Simulation summary

According to r2SCAN meta-GGA, K2Li14Zr3O14 (space group Immm) (at 300 K) has a phonon frequency at which cumulative κ_lat reaches 50% of the total of 56 cm^-1 and a phonon frequency at which cumulative κ_lat reaches 90% of the total of 251 cm^-1.
At the r2SCAN meta-GGA level, Rb2Hg7 (space group P-3m1, #164) shows a room-temperature resistivity of 73 μΩ·cm.